DFT results

We ran LDA on NiPtS2 (No. 98) (remark: doubtful: it includes the strain energy of another functional's geometry) and found that its energy of mixing from PtS and NiS in the P42/mmc structure is 16.36 meV/atom.